Simulation summary

Calculations on Y impurity at the Σ7 (21-30)[0001] symmetric tilt grain boundary in hexagonal close-packed Ru (Ru substitutional site, 1.1 Å off the boundary plane, 1 solute/0.61 nm²) with DFT-r2SCAN (remark: this method missed its lab check) yield an energy of the segregated solute minus that of the solute on a substitutional site in bulk Ru of -1.85 eV.
Calculations on Mo-segregated Ru(0001)/TiN(001) coincidence interface (substitutional at the Ru site under greatest compression, 1.01 nm² per solute, 16:11 supercell matching, rotation 4.3°, in-plane strain in TiN of 3.1% and -0.2%) with DFT-r2SCAN (remark: not checked against measurements; an idealized interface, with no sites tried inside the TiN) yield an energy of the segregated solute minus that of the solute on a substitutional site in bulk Ru of -0.11 eV.
Calculations on Ge at the coincidence interface of Ru(0001) with β-Si3N4(0001) (one solute atom per 1.58 nm², matched at 25:3 surface cells, rotated by 30°, Si3N4 strained by 2.6% and 2.6%) with RPBE (remark: not checked against measurements; an idealized interface, with no sites tried inside the Si3N4) yield a minimum segregation energy over all sites, relative to a substitutional site in bulk Ru (negative if bound) of -1.24 eV.